compound	space group	case	method	remark	result
reaction Mo(C6H6)(CO)3(g) → Mo(s) + C6H6(g) + 3 CO(g)	-	-	ωB97M-V with measured sublimation enthalpies	this method missed its lab check	reaction enthalpy at 298 K 0.24 eV
cubic gallium arsenide (GaAs)	F4̄3m	tensile axis ∥ [211], all other σij = 0	r2SCAN	-	strain energy (at 1% tensile strain) 0.9 meV/atom; strain energy (at 2.5% tensile strain) 5.3 meV/atom; strain energy (at 5% tensile strain) 20.5 meV/atom; strain energy (at 7.5% tensile strain) 44.7 meV/atom; strain energy (at 10% tensile strain) 76.5 meV/atom; strain energy (at 12.5% tensile strain) 114.5 meV/atom
cubic diamond (C)	-	point defect B_C, 1×10²⁰ cm⁻³ of defects in the -1 charge state, neglecting phonon-carrier scattering	PBEsol (partly with r2SCAN force constants) + T-matrix and Boltzmann transport	the same calculation in r2SCAN missed its lab check on dopants that give free carriers	reduction of the lattice thermal conductivity at 300 K 12 %; added thermal resistivity at 300 K 0.060 m K/kW
CrO → Cr + O (gas phase)	-	-	ωB97M-V//ωB97X-D3(BJ)	not checked against measurements; unsure, as CCSD(T) disagrees	bond dissociation energy at 0 K 4.21 eV
gaseous nBu⁻	-	singlet, anion of: butyl radical	ωB97X-D3(BJ)	the ion is at best metastable	zero-point energy 3.163 eV
benzaldehyde adsorbed on Si(100)-(2×1), with one OH and one H on each dimer, and every OH on the same side of the row	-	molecular adsorbate, areal density 0.85 nm⁻²	rev-vdW-DF2//r2SCAN+rVV10	not checked against measurements; at best metastable, as a reacted form is lower in r2SCAN+rVV10	adsorption energy (negative if bound) -0.84 eV
Zn substituting for Ni at the (110) twin boundary in MnP-type NiSi	-	one solute atom per 0.68 nm²	PBEsol	not checked against measurements; the fracture surfaces are metastable	Rice-Wang change in the work of separation per solute atom (negative if embrittling) (solute at its most stable site on either fracture surface) -1.39 eV
single Ru adatom at an A step (square microfacet) of Ru(0001) whose edge carries Ge in every third site	-	-	transition-state theory on PBEsol	the same calculation in r2SCAN+rVV10 missed its lab check on barriers; functionals disagree on its spin; the added element's arrangement is assumed	rate per path of hopping on the terrace (25 °C) 1.4 s⁻¹; rate per path of hopping on the terrace (100 °C) 420 s⁻¹; rate per path of hopping on the terrace (250 °C) 290000 s⁻¹; rate per path of hopping on the terrace (400 °C) 1.1e+07 s⁻¹
the reaction TiI* → Ti* + I* on Al-terminated γ-TiAl(110)	-	-	rev-vdW-DF2	this method puts whole depositions too far uphill	reaction energy (each species adsorbed separately) 0.83 eV
5-atom Ru cluster on the TiN(111) surface terminated with a monolayer of O substituting for the next N layer	-	minimum-energy configuration found, non-reacted with the surface	PBEsol	the same calculation in r2SCAN+rVV10 missed its lab check; an idealized termination	binding energy per atom against isolated adatoms (positive if bound) 1.07 eV; energy to detach one atom as an isolated adatom 1.86 eV; energy per atom relative to the bulk metal 2.99 eV; binding energy per atom against free atoms (positive if bound) 4.78 eV
(101)-oriented α-cristobalite SiO₂ with 4.9 single surface silanol groups per square nanometer	-	etch step (*O)GeF3 + HCl(g) → *OH + GeClF3(g) (HCl breaking the last Ge-O back bond; once the site has reacted with 2 HF; Ge in place of the reacting Si atom; the site also has a dative bond to *OH), in-plane cell area of 1.63 nm²	r2SCAN+rVV10	-	zero-point correction to the activation barrier (from the adsorbed state) -0.07 eV; zero-point correction to the transition-state energy (relative to the separated reactants) -0.02 eV; zero-point correction to the adsorption energy before reaction 0.05 eV; zero-point correction to the reaction energy (from the separated reactants to the separated products) 0.09 eV
cubic Ir	Fm3̄m	Ir-site Hf at the (111) ISF	r2SCAN	-	Bader charge of Hf (on the site nearest the fault plane) 1.84 e; distance from Hf to its nearest atom (on the site nearest the fault plane) 2.734 Å; Bader charge of Hf (far from the fault) 1.84 e; distance from Hf to its nearest atom (far from the fault) 2.733 Å; relaxation volume (far from the fault) 4.6 Å³
aqueous [Co(OH)3(H2O)3]	-	octahedral, singlet	B3LYP-D4/C-PCM with 12 explicit outer waters	-	mean bond length from Co to hydroxide 1.884 Å; mean bond length from Co to water 1.981 Å; mean number of hydrogen bonds donated to the outer waters 6.5; mean number of hydrogen bonds accepted from the outer waters 6
reaction HCl* + O* → OH* + Cl* on Al-terminated Al₃Ta(110)	-	-	harmonic transition-state theory on rev-vdW-DF2	this method missed its lab check on barriers; no saddle, as the path falls straight to the products	log10 of the forward rate constant in s⁻¹ (200 °C, per site at unit coverages) 13.0; log10 of the forward rate constant in s⁻¹ (300 °C, per site at unit coverages) 13.1; log10 of the forward rate constant in s⁻¹ (400 °C, per site at unit coverages) 12.8; log10 of the backward rate constant in s⁻¹ (300 °C, per site at unit coverages) 4.1
amorphous SiO₂ capacitor with TaN(001) electrodes and 4.0 excess O atoms per nm²	-	O atom (bonded to 2 Si at 1.70 Å and 1 Ta at 2.72 Å; 2.6 Å into the amorphous SiO2 from the electrode's outer plane) in a stack	r2SCAN ΔSCF	atoms' shifts narrowly missed their lab check; one small model of the interface; the oxide's binding energies are probably too high	core-level O 1s binding energy (from the Fermi level, calibrated to one measured line) 532.80 eV
NH₃-mediated water attack that cleaves the Si–O bond of Si(CH₃)₃-OSiH₃ (a molecular model of a low-κ organosilicate) in aqueous solution	-	with 3 extra water molecules treated explicitly, 1 mol L⁻¹ etchant, direct pathway involving no adduct	ωB97M-V/C-PCM//B3LYP-D4	this method missed its lab check; the change with temperature is unreliable	log10 of the Eyring rate per bond in s⁻¹ (80 °C, 1 mol/L of etchant) -3.9